{"formula": "rutile tin dioxide", "sg": "P4_2/mnm, no. 136", "case": "gallium-for-tin substitution neighboring an aluminum-for-tin substitution, charge -1, spin 1/2, about Cs symmetry, nucleus: Sn with 6 O at 2.06 to 2.10 Å, 3.69 Å from the atom with the most spin", "xc": "r²SCAN on HSE06 geometries", "remark": "the isotropic part lacks core polarization", "isotropic ¹¹⁹Sn hyperfine coupling constant A_iso [MHz]": 26.3, "axial component b of the tin-119 hyperfine tensor (A∥ = A_iso + 2b) [MHz]": -0.40}